Computed values

Task: estimate the scalar-relativistic MP2 result for a system of two uncharged Sr atoms in free space (lowest electronic state found, classical scattering by the repulsive part of the potential, by centre-of-mass energy) (remark: not checked against measurements).
Answer: transport cross section at 100 eV 5.34 Å², transport cross section at 300 eV 3.15 Å² and transport cross section at 1000 eV 1.60 Å²

Task: estimate the scalar-relativistic Hartree-Fock result for an isolated pair of neutral Ga and Sb atoms (lowest electronic state found, classical scattering by the repulsive part of the potential, by centre-of-mass energy) (remark: not checked against measurements).
Answer: transport cross section at 100 eV 4.53 Å², transport cross section at 300 eV 2.90 Å², transport cross section at 1000 eV 1.63 Å² and transport cross section at 3000 eV 0.850 Å²

Task: estimate the scalar-relativistic r2SCAN result for a pair of neutral K and Ge atoms in vacuum (lowest electronic state found, classical scattering by the repulsive part of the potential, by centre-of-mass energy) (remark: not checked against measurements).
Answer: transport cross section at 100 eV 3.81 Å², transport cross section at 300 eV 2.18 Å², transport cross section at 1000 eV 1.08 Å² and transport cross section at 3000 eV 0.530 Å²

Task: estimate the scalar-relativistic PBE0 result for a pair of neutral Zr and Nb atoms in vacuum (lowest electronic state found, classical scattering by the repulsive part of the potential, by centre-of-mass energy) (remark: not checked against measurements).
Answer: transport cross section at 100 eV 4.58 Å², transport cross section at 300 eV 3.03 Å², transport cross section at 1000 eV 1.69 Å² and transport cross section at 3000 eV 0.879 Å²

Q: What does scalar-relativistic CCSD(T) give for a pair of neutral Ba and Hf atoms in vacuum (lowest electronic state found, classical scattering by the repulsive part of the potential, by centre-of-mass energy) (remark: not checked against measurements)?
A: The transport cross section at 100 eV is 5.92 Å², the transport cross section at 300 eV is 3.77 Å² and the transport cross section at 1000 eV is 2.14 Å².

Task: estimate the scalar-relativistic ωB97M-V result for a pair of neutral Co and Se atoms in vacuum (lowest electronic state found, classical scattering by the repulsive part of the potential, by centre-of-mass energy) (remark: not checked against measurements).
Answer: transport cross section at 100 eV 3.63 Å², transport cross section at 300 eV 2.32 Å², transport cross section at 1000 eV 1.26 Å² and transport cross section at 3000 eV 0.633 Å²

Task: estimate the scalar-relativistic MP2 result for an isolated pair of neutral H and Ge atoms (lowest electronic state found, classical scattering by the repulsive part of the potential, by centre-of-mass energy) (remark: not checked against measurements).
Answer: transport cross section at 100 eV 0.845 Å², transport cross section at 300 eV 0.368 Å², transport cross section at 1000 eV 0.132 Å² and transport cross section at 3000 eV 0.0414 Å²

Q: What does scalar-relativistic LDA give for an isolated pair of neutral Sr and In atoms (lowest electronic state found, classical scattering by the repulsive part of the potential, by centre-of-mass energy) (remark: not checked against measurements)?
A: The transport cross section at 100 eV is 5.21 Å², the transport cross section at 300 eV is 3.21 Å², the transport cross section at 1000 eV is 1.80 Å² and the transport cross section at 3000 eV is 0.950 Å².

Q: What does scalar-relativistic r2SCAN give for a pair of neutral As and Ba atoms in vacuum (lowest electronic state found, classical scattering by the repulsive part of the potential, by centre-of-mass energy) (remark: not checked against measurements)?
A: The transport cross section at 100 eV is 5.28 Å², the transport cross section at 300 eV is 3.23 Å², the transport cross section at 1000 eV is 1.76 Å² and the transport cross section at 3000 eV is 0.921 Å².

Q: What does scalar-relativistic LDA give for a pair of neutral Si and Sb atoms in vacuum (lowest electronic state found, classical scattering by the repulsive part of the potential, by centre-of-mass energy) (remark: not checked against measurements)?
A: The transport cross section at 100 eV is 3.96 Å², the transport cross section at 300 eV is 2.38 Å² and the transport cross section at 1000 eV is 1.24 Å².

Task: estimate the scalar-relativistic LDA result for an isolated pair of neutral V and Ga atoms (lowest electronic state found, classical scattering by the repulsive part of the potential, by centre-of-mass energy) (remark: not checked against measurements).
Answer: transport cross section at 100 eV 3.53 Å², transport cross section at 300 eV 2.13 Å², transport cross section at 1000 eV 1.09 Å² and transport cross section at 3000 eV 0.563 Å²

Task: estimate the scalar-relativistic ωB97M-V result for a pair of neutral Kr and In atoms in vacuum (lowest electronic state found, classical scattering by the repulsive part of the potential, by centre-of-mass energy) (remark: not checked against measurements).
Answer: transport cross section at 100 eV 5.11 Å², transport cross section at 300 eV 3.16 Å², transport cross section at 1000 eV 1.77 Å² and transport cross section at 3000 eV 0.920 Å²